{"compound": "the reaction MoCp(CO)2(NO)(g) + 1/4 CH3CH(CH3)OH(g) → Mo(s) + 1/4 CH3C(CH3)O(g) + 11/8 CH2CHCCH(g) + 3/2 CO2(g) + 1/2 N2(g)", "method": "ωB97M-V with measured sublimation enthalpies", "remark": "this method missed its lab check", "reaction enthalpy at 298 K [eV]": -0.20}
{"compound": "reaction Ir(EtCp)(chd)(g) + 9/2 H2(g) → Ir(s) + 13/2 C2H4(g)", "system": "chd: 1,3-cyclohexadiene", "method": "CCSD(T) with measured sublimation enthalpies", "reaction enthalpy at 298 K [eV]": 1.61}
{"compound": "reaction Ru(dmbd)(CO)3(g) + 2 CH3CH(CH3)OH(g) → Ru(s) + 2 CH3C(CH3)O(g) + 2 CH3CCH(g) + 3 HCHO(g)", "system": "dmbd: 2,3-dimethylbutadiene", "method": "ωB97M-V with measured sublimation enthalpies", "remark": "this method missed its lab check", "reaction enthalpy at 298 K [eV]": 5.98}
{"compound": "reaction CoH(PF3)4(g) + Al(CH3)3(g) → CoAl(s) + 4 PF3(g) + C2H6(g) + CH4(g)", "method": "ωB97M-V with measured sublimation enthalpies and rev-vdW-DF2's formation energy of the solid", "remark": "this method missed its lab check", "reaction enthalpy at 298 K [eV]": -1.38}